Within r²SCAN, ruthenium monoaluminide (RuAl) (space group Pm-3m) (uniaxial strain εzz, z ⊥ (111), εxx = εyy = εxy = 0) (remark: run without spin, though a magnetic state lies lower at the highest stress; past the first instability in r2SCAN) is found to have a smallest aluminum–aluminum separation at maximum stress between atoms that were neighbours at zero strain of 3.31 Å and a longest Al–Al bond length at peak stress (bonds as defined in the unstrained crystal) of 3.31 Å.
the asymmetrical tilt grain boundary Σ3 (55-1)/(117), rotation axis [1-10], in fcc Al was studied in r²SCAN, where its minimum Al-Al distance equals 2.73 Å.
the Σ3 (22-1)/(001)[1-10] asymmetric tilt grain boundary of CsCl-structured NiAl was studied in r²SCAN, where its minimum Al-Al distance equals 2.60 Å, its minimum Al-Ni distance equals 2.34 Å and its minimum Ni-Ni distance equals 2.43 Å.